{"formula": "MgAlV3N5", "sg": "P3m1, trigonal", "xc": "r2SCAN meta-GGA", "net magnetic moment μ [Bohr magnetons per atom]": 0.1}
{"formula": "ScTaN2", "sg": "P63/mmc", "xc": "r2SCAN meta-GGA", "net magnetic moment μ [Bohr magnetons per atom]": 0.0}
{"formula": "Al2SnTe4", "sg": "P4/n", "xc": "r2SCAN+rVV10", "net magnetic moment μ [Bohr magnetons per atom]": 0.0}
{"formula": "manganese(IV) oxide", "sg": "C2/m, monoclinic", "xc": "r2SCAN+U", "net magnetic moment μ [Bohr magnetons per atom]": 0.4}